Computed values

When NaCl-type GaAs is calculated with SCAN+rVV10, the DOS within ~0.4 eV of E$_F$ is 0.487 states/eV per atom. We ran DFT (r2SCAN) on CaYS$_2$ (calcium yttrium sulfide) [P4/mmm] and found that its lattice parameter along the a axis is 3.949 Å, its unit-cell parameter c is 5.596 Å, its theoretical density is 3.675 g/cm3, its avg. NN distance r$_{NN}$ is 2.792 Å and its minimum nearest-neighbour distance is 2.792 Å. When the (100) facet of W$_4$Mn intermetallic [I4/m] (film 10.3 angstroms in thickness) is calculated with DFT (r2SCAN), the surface energy σ is 3.40 J/m2. When Ga substituting for Sn (next to 8 In and 4 Sn) in In4Sn5 [I4/mmm] (1 in 15) is calculated with r2SCAN+rVV10 (remark: doubtful), the substitutional energy is 0.15 eV. When In$_5$GaPAs$_5$ [Cm] is calculated with DFT (r2SCAN), the enthalpy of mixing ΔH$_{mix}$ from the Cm end members Ga$_6$PAs$_5$ and In$_6$PAs$_5$ is 8.538 meV/atom. When ordered Zr$_{0.5}$Ti$_{0.5}$NiGe [R3m] is calculated with N12, the directionally averaged hole effective mass (harmonic mean) is 0.824 m0. When germanium at the arsenic position (Ge$_\text{As}$) in CsH$_6$AsC$_2$Se$_2$ [C2/c] (substituted fraction x = 1/4) is calculated with hybrid DFT (HSE06), the lattice parameter along the a axis is 10.06 Å, the unit-cell edge length b is 10.41 Å, the unit-cell parameter c is 9.885 Å, the mean dopant-site bond length (CN = 2) is 1.946 Å and the ΔV/V (per-atom volumes) is 1.130 %. We ran PET-OMAD-S (machine-learned potential) on the (001) facet of BaMg$_2$Au intermetallic [Cmcm] (film 16.8 angstroms in thickness) and found that its surface energy σ is 0.64 J/m2. When InGa$_6$P$_2$N$_2$Sb$_3$ [Cm] is calculated with DFT (r2SCAN), the average distance from P to its 4 nearest neighbors is 2.422 Å and the average distance from N to its 4 nearest neighbors is 2.101 Å. When the (110) facet of Sr$_2$CaAu intermetallic [Pnma] (film 9.4 angstroms in thickness) is calculated with N12-SX (remark: doubtful: it includes the strain energy of another functional's geometry), the surface energy σ is 0.56 J/m2. When NbCoPb intermetallic [F$\bar{4}$3m] is calculated with PBEsol+DMFT, the max. long-lived d moment (PM state) is 0.000 μ_B and the largest instantaneous d-electron local moment is 1.753 μ_B. We ran DFT (r2SCAN) on the monoclinic ZrO$_2$(001) surface [P2$_1$/c] (film 5.2 angstroms in thickness) and found that its E$_{vac}$ − E$_{CBM}$ is 2.98 eV. Experimentally, ZrO2 (phase not stated) has an electron affinity of 2.4 eV. We ran DFT (r2SCAN) on phosphorus at the sulfur position (P$_\text{S}$) (6-fold site) in Mg$_6$ZrS$_8$ (magnesium zirconium sulfide) [I4/mmm] (substituted fraction x = 1/16) and found that its substitutional energy is 3.47 eV. When LaY$_3$Au$_4$Ge$_4$ (lanthanum yttrium gold germanide) [C2/m] is calculated with DFT (PBEsol), the DOS within ~0.4 eV of E$_F$ is 0.430 states/eV per atom. We ran DFT (r2SCAN) on a thin (110)-oriented layer of ZrPd$_2$In intermetallic (around 7 angstroms thick, outermost indium swapped out for gallium) (remark: doubtful) and found that its DOS within ~0.2 eV of E$_F$ is 0.637 states/eV per atom. When a (110) film of VCoAs (about 8 Å thick (on the ordered crystal's own axes), with Ru for the outermost Co) is calculated with DFT (PBEsol), the work function is 4.59 eV. When the (100) surface of Zn2CdO3 [Cmc21] (10.1 Å film) is calculated with PBEsol+D3, the ionization potential is 6.29 eV. We ran hybrid DFT (HSE06) on B11 TiAu [P4/nmm] and found that its DOS within ~0.4 eV of E$_F$ is 0.390 states/eV per atom. When Hf2Zr3Se7Te3 [Cm] is calculated with r2SCAN+D3(BJ), the enthalpy of formation is -1.40 eV per atom. When a thin (111)-oriented layer of Cs$_2$MnBr$_6$ (cesium manganese bromide) (roughly 12 angstroms thick, using the ordered phase's crystallographic axes, outermost cesium atoms replaced by rubidium) is calculated with DFT-LDA, the E$_{vac}$ − E$_{CBM}$ is 5.25 eV. We ran DFT (r2SCAN) on Fe$_7$Si (iron silicide) [I4/mmm] and found that its magnetic moment per atom is 2.09 μB per atom. We ran DFT (PBEsol) on a (11-20) film of CaLaPd4Ga2 (about 9 Å thick, with Ba for the outermost Ca) and found that its computed band-gap energy is 0.00 eV. We ran WC on mercury at the indium position (Hg$_\text{In}$) in Pd$_3$In intermetallic [Pmmn] (substituted fraction x = 1/8) and found that its DOS within ~0.4 eV of E$_F$ is 0.561 states/eV per atom. We ran DFT (r2SCAN) on an ultrathin sheet of Mo$_2$VSe$_5$Te [Cm] (1-layer slab) (remark: doubtful) and found that its E$_{vac}$ − E$_{CBM}$ is 5.32 eV. When the (100) surface of Sc2Co2Si [Immm] (3.8 Å film) is calculated with hybrid DFT (HSE06), the computed band-gap energy is 0.00 eV. We ran DFT (r2SCAN) on a neutral cesium vacancy (V$_\text{Cs}$) (12-fold site) in Cs$_2$CO$_3$ [P2$_1$/c] (24 atoms/cell) (remark: doubtful) and found that its M$_{tot}$ per cell is 1 μ_B. We ran OFR2 on Cr$_{12}$Ga$_2$Sn intermetallic [I4/m] (remark: doubtful: it includes the strain energy of another functional's geometry) and found that its enthalpy of formation is 0.09 eV per atom. We ran DFT-LDA on the (100) facet of TiCoAl intermetallic [I4mm] (film 8.5 angstroms in thickness) and found that its DOS within ~0.2 eV of E$_F$ is 0.991 states/eV per atom. We ran PET-OMat-S (machine-learned potential) on a neutral S vacancy (site 5 of 5) in TaW3S5Se3 [Cm] (24-atom cell, from the pure elements) (remark: doubtful: it includes the strain energy of another functional's geometry) and found that its defect formation enthalpy ΔH$_f$ is 3.24 eV. When Bi$_3$SbS$_2$Se$_2$Te$_2$ [Pm] is calculated with PBEsol+D3 (remark: doubtful: it includes the strain energy of another functional's geometry), the enthalpy of mixing ΔH$_{mix}$ from the Pm end members Sb$_2$SSeTe and Bi$_2$SSeTe is -1.539 meV/atom. We ran DFT (r2SCAN) on the (11$\bar{2}$0) facet of YNbN$_2$ (yttrium niobium nitride) [P6$_3$/mmc] (film 7.9 angstroms in thickness) and found that its work function is 3.14 eV. When MgCo$_6$GaC$_2$ (magnesium cobalt gallium carbide) [Fm$\bar{3}$m] is calculated with DFT (r2SCAN), the DOS within ~0.4 eV of E$_F$ is 0.621 states/eV per atom, the spin polarization near the Fermi level is -16.62 % and the largest local spin magnetic moment μ$_{spin}$ is 1.033 μ_B.